An O atom (bonded to 2 In and 1 Ga; 3.82 Å from the defect) at interstitial H (charge -1; as a hydroxyl; nearest metals Ga at 2.3 Å, Ga at 2.8 Å, In at 2.9 Å, Zn at 2.9 Å and In at 3.3 Å) in amorphous InGaZnO_x (In/Ga/Zn molar ratio 2/2/1) was studied in HSE06 on r²SCAN geometries (remark: such values missed their lab check; a learned potential made the glass; metals trap two of the electrons, and in HSE06 such forms are almost never as stable as charge +1; includes a lasting rearrangement of the glass), where its quadrupole coupling C_Q of ¹⁷O equals 5.63 MHz.
The Mo-Cl complex formed by replacing two Cu atoms with one Mo and one Cl in Cu in Fm-3m (d = 4.92 Å vs 5.05 Å on the ideal lattice, 1 host neighbor in common, 108-site cell) was studied in r²SCAN (remark: this method missed its lab check on indium's pairs in Cu and Ag), where its binding energy (positive if they attract) equals 0.065 eV.
an unsupported (111) nanosheet comprising 5 cationic layers of orthorhombic Pbcn-Hf0.5Zr0.5O2 (indices for lattice parameters 4.9, 5.7 and 5.2 Å, cation planes alternately Hf and Zr, ε_biaxial = +1.5%, pristine surfaces) was studied in r²SCAN+rVV10 (remark: not checked against measurements), where its spacing between cation layers 1 and 2 (counted from the face with the higher vacuum level) equals 3.000 Å, its spacing between cation layers 2 and 3 (counted from the face with the higher vacuum level) equals 3.007 Å, its spacing between cation layers 3 and 4 (counted from the face with the higher vacuum level) equals 3.002 Å and its spacing between cation layers 4 and 5 (counted from the face with the higher vacuum level) equals 3.001 Å.
Within r²SCAN+rVV10, nitrogen-doped Hf0.5Zr0.5O2, monoclinic P21/c polymorph, 3.12% anion-site substitution, 1.56% of O sites vacant as compensation (epitaxial constraint: polar phase (001), biaxial strain 0%, orientation of lowest energy for this phase, 1 SQS, Hf16Zr16O61N2) is found to have a volume per cation site of 34.52 Å³ and a mean in-plane stress (positive if tensile) of -1.0 GPa.
Hf0.5Zr0.5O2:Ce (Pca2₁, Ce on 6.25% of cation sites) ((111) film, -3% biaxial strain, Hf15Zr15Ce2O64 SQS cell, homogeneous polarization switching via the tetragonal phase) was studied in r²SCAN+rVV10 (remark: not checked against measurements), where its switching barrier equals 40.4 meV per formula unit, its energy of the reversed state relative to the start, with the dopants left in place equals 11.9 meV per formula unit, its spontaneous polarization (half the charge switched along c) equals 57.4 μC/cm² and its spontaneous polarization (normal to the film) equals 34.7 μC/cm².
Within DD-RSH-CAM, Cr on Y's site in YAl3N4 in Cm (an ordered alloy) (remark: this method missed its lab check on levels) is found to have an emission width at 300 K (hole capture at charge 0) of 0.67 eV.
Within r²SCAN, an O atom (bonded to 2 In and 1 Ga; 3.20 Å from the defect) (the higher in coupling of 2 such) at an O vacancy (charge 0; the missing O was bonded to 2 In and 1 Ga; nearest metals In at 1.6 Å, In at 1.8 Å, Ga at 2.2 Å, Ga at 3.6 Å and Ga at 3.7 Å) in a-InGaO (In:Ga = 1:1) (remark: such values missed their lab check; a learned potential made the glass) is found to have a quadrupole coupling C_Q of ¹⁷O of 6.20 MHz and a field-gradient asymmetry η of 0.27.
a free-standing (001) slab of polar orthorhombic (Pca21) HfO2 with 6 cation layers (polar axis c, in-plane lattice relaxed, with areas as cut, with 1 × (OH⁻ added on the positive face and H⁺ added on the negative face) per 26 Å² cell) was studied in HSE06 on r²SCAN+rVV10 geometries (remark: not checked against measurements), where its surface energy (mean of both faces, relative to the crystal and free H2O at 0 K) equals 1.24 J/m2, its energy relative to the bulk monoclinic (P21/c) phase and free H2O at 0 K equals 409.0 meV per cation and its energy of the crystal that it was cut from relative to the bulk monoclinic (P21/c) phase equals 72.4 meV per cation.
The reaction O-H* + Mo(PhEt)2 → O-Mo(PhEt)(PhEt·H)* (Mo(PhEt)2 = bis(ethylbenzene)molybdenum) on amorphous SiO2 surface with an OH density of 4.1 nm⁻² (surface cell area 1.45 nm², p = 10 Pa) was studied in transition-state theory on HSE06-D3(BJ)//r²SCAN+rVV10 (remark: r2SCAN+rVV10 missed its lab check on sticking probabilities; a lower path may exist; an approximate top, which may be no true saddle; one patch of a glass that a learned potential made; the product can fall back, so it assumes a further step that takes 1 s; the slab has a lower form), where its log10 of the net rate per site in s⁻¹, ignoring competing reactions (150 °C) equals -4.4, its log10 of the net rate per site in s⁻¹, ignoring competing reactions (250 °C) equals -6.4, its log10 of the net rate per site in s⁻¹, ignoring competing reactions (350 °C) equals -7.9 and its log10 of the net rate per site in s⁻¹, ignoring competing reactions (450 °C) equals -8.9.
the surface reaction CH3C(O)NCH2* + O* ⟶ CH3C(O)NCH* + OH* on the Rh(111) slab was studied in RPBE//rev-vdW-DF2, where its activation barrier from the separately adsorbed reactants equals 1.49 eV.
An O atom (bonded to 2 Ga and 1 Zn; 3.24 Å from the defect) at interstitial H (charge +1; as a hydroxyl; nearest metals Ga at 2.4 Å, In at 2.6 Å, Zn at 2.8 Å, Ga at 3.2 Å and Zn at 3.3 Å) in a-InGaZnO4 (low density, 4.75 g/cc) was studied in r²SCAN (remark: not checked against measurements; a learned potential made the glass; without the cell's charged background, about 0.2 eV higher per unit of positive charge; with the core hole its sign may differ), where its initial-state O 1s binding-energy shift (relative to its element's mean in the defect-free film) equals -0.44 eV and its initial-state O 1s binding-energy shift (relative to the same atom without the defect) equals 0.32 eV.
Within r²SCAN, an Ir-for-In substitution in cubic In2O3 (Wyckoff 8a site, 6-fold coordinated by O, mean neighbour distance 2.18 Å) is found to have a distance from the Ir atom to its nearest neighbour, O (charge +3) of 1.97 Å, a displacement of the Ir atom from the lattice site (charge +3) of 0.00 Å, a distance from the Ir atom to its nearest neighbour, O (charge +2) of 1.95 Å, a displacement of the Ir atom from the lattice site (charge +2) of 0.00 Å, a distance from the Ir atom to its nearest neighbour, O (charge +1) of 2.02 Å and a displacement of the Ir atom from the lattice site (charge +1) of 0.00 Å.
Within r²SCAN + a wind-force scattering model, the exchange of a host Al atom with a neighboring Al vacancy in Al2Ca in Fd-3m (jump distance 2.82 Å, fractional displacement (0, 0.25, 0.25)) (remark: this method missed its lab check) is found to have an electron-wind coefficient K, the wind's effective charge times the resistivity (negative if pushed along the electron flow) (current along the jump) of -323 μΩ cm.
Within harmonic transition-state theory on RPBE//rev-vdW-DF2, the reaction AlH(Cp)* → AlH* + (Cp)* on Al/Ni-terminated NiAl(110) (remark: the barrier may be too low, as DFT didn't follow the whole path) is found to have a log10 of the forward rate constant in s⁻¹ (200 °C) of -6.0, a log10 of the forward rate constant in s⁻¹ (300 °C) of -2.8, a log10 of the forward rate constant in s⁻¹ (400 °C) of -0.5 and a log10 of the backward rate constant in s⁻¹ (300 °C, per site at unit coverages) of 4.7.
Within harmonic transition-state theory on optB88-vdW//rev-vdW-DF2, the reaction TaBr* + H* → Ta* + HBr* on Al-terminated Al3Ta(110) (remark: the same calculation in rev-vdW-DF2 missed its lab check on barriers) is found to have a log10 of the backward rate constant in s⁻¹ (300 °C, per site at unit coverages) of 12.4.
[In(C2H6O7P2)(OH)(H2O)3] dissolved in water (octahedral, singlet, ligand bound by 2 phosphoryl O, protonated at alcohol O and phosphoryl O ×2; ligand, in any protonation state: 1-hydroxyethane-1,1-diphosphonate) was studied in ωB97M-V/SMD//B3LYP-D4 with no outer waters, where its Wiberg bond order from In to the ligand's phosphoryl O equals 0.36, its Wiberg bond order from In to hydroxide equals 0.49, its lowest Wiberg bond order from In to water equals 0.29 and its highest Wiberg bond order from In to water equals 0.30.
Within LAK on r²SCAN geometries, an H atom (neighbours In at 2.01 Å (which has 5 O), In at 2.18 Å (5 O); nearest O at 1.86 and 2.15 Å) with the most spin in its sphere at interstitial H (charge 0; as H on metal; nearest metals In at 2.0 Å, In at 2.2 Å, Ga at 2.3 Å, In at 2.5 Å and In at 3.3 Å) in amorphous InGaZnO_x (In/Ga/Zn molar ratio 4/2/3) (remark: a learned potential made the glass; this form is never the stable one in HSE06) is found to have an isotropic ¹H hyperfine coupling of 952 MHz, a principal ¹H hyperfine value (smallest in size) of 947 MHz, a principal ¹H hyperfine value (middle in size) of 949 MHz and a principal ¹H hyperfine value (largest in size) of 958 MHz.
The reaction SiHCl3(g) → SiHCl2* + Cl* (dissociative adsorption; SiHCl2 goes to the Ge atom and Cl to the Si atom) at the two atoms of one dimer (bare Si and bare Ge) on H-passivated Si0.5Ge0.5(001)-2×1, except at the reaction site, pseudomorphic to Si with −2.0% in-plane strain (2.36 nm² surface cell) was studied in transition-state theory on rev-vdW-DF2//r²SCAN+rVV10 (remark: r2SCAN+rVV10 missed its lab check on barriers; a barrierless path may exist; one random arrangement of the alloy), where its log10 of the rate constant of crossing the barrier in s⁻¹ (from the adsorbed state, 800 °C) equals 10.0 and its log10 of the rate constant of crossing the barrier in s⁻¹ (from the adsorbed state, 1000 °C) equals 10.3.
Within PBE0-D3(BJ)//ωB97X-D3(BJ), the gas-phase dissociative electron attachment e⁻ + ZnEt2(OH2) → ZnEt(OH2)⁻ (as loosely held pieces) + C2H5 (remark: not checked against measurements) is found to have a thermochemical threshold energy at 0 K of 1.66 eV.
Within r²SCAN, MoSi2-type Ti2Zn (structure optimized with r2SCAN) is found to have a mean Fermi velocity of 3.37 ×10⁵ m/s.
gaseous AlFCl2 was studied in PBE0-D3(BJ), where its dipole moment equals 0.49 D, its HOMO energy equals -9.66 eV, its calculated HOMO-LUMO gap equals 8.11 eV, its zero-point energy equals 15.2 kJ/mol, its standard entropy at 298 K equals 311 J/(mol K) and its harmonic wavenumber of the strongest infrared band equals 636 cm-1.
The etch step *PtCl3 + *Cl → PtCl4(g) (the Pt is an adatom, and takes Cl from the terrace) on Pt(111) with 5.6×10¹⁴ cm⁻² Cl adsorbed on the terrace (1.07 nm² surface cell) was studied in rev-vdW-DF2//r²SCAN+rVV10 (remark: not checked against measurements; its electronic state is in doubt), where its reaction energy (to the adsorbed products, before desorption) equals 0.15 eV and its reaction energy (to the adsorbed product in its lowest form found) equals -0.02 eV.
Ti in place of one Si atom 3.0 Å below the Co/Si-terminated CoSi(100) surface was studied in r²SCAN+rVV10 on rescaled rev-vdW-DF2 geometries (remark: the same calculation in rev-vdW-DF2 missed its lab check on pure metals; the slab may have a lower magnetic state; the clean slab may be magnetic), where its substitution energy (Ti taken from solid Ti, Si returned to solid Si) equals 0.22 eV.
Within r²SCAN ΔSCF, a pair made of an O-for-C substitution and a vacancy on the Si sublattice in 4H-SiC (4H polytype, charge -2, on the Si site with 4 C at 1.88 to 1.89 Å and the C site with 4 Si at 1.88 to 1.90 Å, atom: O with 3 Si at 1.83 Å, part of the defect) (remark: such values missed their lab check) is found to have a core-level O 1s binding-energy shift (relative to O on C's site at charge +2) of -1.75 eV, an initial-state part of the O 1s shift (relative to O on C's site at charge +2) of -2.35 eV and a final-state (screening) part of the O 1s shift (relative to O on C's site at charge +2) of 0.60 eV.